Simulation summary

compound & symmetry & system & method & remark & result \\
\hline
Si3C & P-3m1 & V(C) (q = 0), silicon-rich, 32 atoms/cell & PBEsol+D3(BJ) & doubtful: it includes the strain energy of another functional's geometry & formation energy E_f 0.0 eV \\
Cu4Zn5 & I4/mmm & - & r2SCAN & - & near-Fermi-level density of states (DOS, window half-width ≈ 0.4 eV) 0.227 states/eV per atom \\
Sr2Pd4GeBi3 & P-4m2 & Pd(Bi) (q = 0) (4-fold site), 30-atom supercell, referenced to the pure elements & MACE-MPA-0 (machine-learned potential) & - & formation energy E_f 0.5 eV \\
ordered AgTe0.5S0.5 & Cmc21 & H(i) (q = 0), 32-atom supercell, referenced to the pure elements & HSE06 & doubtful: it includes the strain energy of another functional's geometry & formation energy E_f 0.6 eV \\
SrZnOTe & P63mc & (11-20) surface, 10.4 Å film & HISS & - & calculated minimum direct band gap 3.479 eV \\
HfCdGa2 & C2/m & - & MACE-MPA-0 (machine-learned potential) & - & cell volume per atom 18 Å³ per atom \\
W3ReSSe7 & P1 & Sc(W) (next to 2 S and 4 Se), 1-in-6 replacement & r²SCAN+D3(BJ) & - & near-Fermi-level density of states (DOS, window half-width ≈ 0.4 eV) 0.379 states/eV per atom \\
RaSb2O6 & P-31m & (10-11) surface, 11.0 Å film & r2SCAN & doubtful: the cell isn't fully relaxed & electron affinity (EA) 4.0 eV \\
Ru3RhPt2 (11-20) surface & P3m1 & 6.8 Å thick & r2SCAN & - & mean distance to the closest neighbouring atom 2.562 Å; extent of the slab's atomic coordinates along the surface normal 5.291 Å; shortest interatomic contact 2.478 Å \\
NiAs-type titanium monoselenide & - & Ni(Ti), 1-in-18 replacement & HSE06 & - & near-Fermi-level density of states (DOS, window half-width ≈ 0.4 eV) 0.464 states/eV per atom \\
Ta11W & Cmmm & - & EAM (force field) & - & lowest optical phonon frequency at Γ (imaginary shown as negative) 70.12 cm-1 \\
YMoO4 & I41/amd & - & PBEsol & - & net magnetization 0.2 Bohr magnetons per atom \\